- Nb2Pt2Se5Te3 in P3m1: r2SCAN+D3(BJ) (remark: doubtful: the average over energy may be far from the value at the Fermi level itself, and can even change the other way) density of states within about 0.4 eV of the Fermi level 0.485 states/eV per atom
- Ru6Al4SiGe in C2/m, -1% uniaxial strain along [100]: optB88-vdW density of states within about 0.4 eV of the Fermi level 0.556 states/eV per atom